{"compound": "SrLi₂SiO₄", "space_group": "#152", "method": "MACE-MPA-0 (machine-learned potential)", "formation energy per atom [eV per atom]": -2.81}
{"compound": "Ag2CuAl", "space_group": "I-4m2", "method": "PET-MAD-S 1.6 (machine-learned potential)", "formation energy per atom [eV per atom]": -0.01}
{"compound": "SnZrSr₂O₆", "space_group": "#38", "method": "PBEsol", "formation energy per atom [eV per atom]": -2.85}
{"compound": "Pb₂Cs₂Cl₃I₃", "space_group": "#115", "method": "LDA", "remark": "doubtful: it includes the strain energy of another functional's geometry", "formation energy per atom [eV per atom]": -1.38}
{"compound": "VS2", "space_group": "P-3m1", "method": "SevenNet-l3i5 (machine-learned potential)", "remark": "doubtful: it includes the strain energy of another functional's geometry", "formation energy per atom [eV per atom]": -0.82}
{"compound": "Cd₃ZnS₄", "space_group": "#8", "method": "PET-OMAD-S (machine-learned potential)", "formation energy per atom [eV per atom]": -0.67}
{"compound": "melilite-type MgSr₂Si₂O₇", "method": "PBEsol", "formation energy per atom [eV per atom]": -3.09, "experimental value": "formation enthalpy = -921.74 kcal/mol, or -3.3309 eV/atom (298 K)"}
{"compound": "Y₂SmO₄Cl", "space_group": "#123", "method": "PBE", "formation energy per atom [eV per atom]": -3.13}
{"compound": "NiCo₂Mn₃Ge₆", "space_group": "#65", "method": "LDA", "remark": "doubtful: it includes the strain energy of another functional's geometry", "formation energy per atom [eV per atom]": -0.23}
{"compound": "SnSi₃O₈", "space_group": "#143", "method": "PBEsol", "formation energy per atom [eV per atom]": -2.39}
{"compound": "Be₂Mg₂TeSe₃", "space_group": "#160", "method": "PBEsol", "formation energy per atom [eV per atom]": -0.74}
{"compound": "Hg2Zn2SeSTe2", "space_group": "Pmm2", "method": "LDA", "formation energy per atom [eV per atom]": -0.34}
{"compound": "NiCoSi₄", "space_group": "#166", "method": "PET-OMat-S (machine-learned potential)", "formation energy per atom [eV per atom]": -0.42}
{"compound": "W₂InNaO₈", "space_group": "#13", "system": "P2/c order with 0% unlike pairs", "method": "vdW-DF", "remark": "doubtful: it includes the strain energy of another functional's geometry", "formation energy per atom [eV per atom]": -2.18}
{"compound": "MoWO6", "space_group": "P4mm", "method": "LDA", "remark": "doubtful: it includes the strain energy of another functional's geometry", "formation energy per atom [eV per atom]": -2.39}
{"compound": "Ga₄Te₂SeS", "space_group": "#156", "method": "PET-MAD-S 1.6 (machine-learned potential)", "remark": "doubtful: it includes the strain energy of another functional's geometry", "formation energy per atom [eV per atom]": -0.54}